DFT results

formula & system & theory & remark & fragmentation energy, N → 3 + 2 atoms, both fragments adsorbed [eV] \\
\hline
a 5-atom Mn cluster on Ti(0001) & lowest form found, unreacted with the surface & DFT (PBEsol) & the same calculation in r2SCAN+rVV10 missed its lab check; a larger cell may hold a lower, longer shape; rests on an intact structure that is metastable against reacting with the surface; the program warned about an electronic state; the slab's magnetism may be an artefact & 0.56 \\